* O3-NaScO2, neutral Sc vacancy (VSc), relative to the pure elements, supercell of 28 atoms: BLYP (remark: doubtful: it includes the strain energy of another functional's geometry) defect formation energy 12.5 eV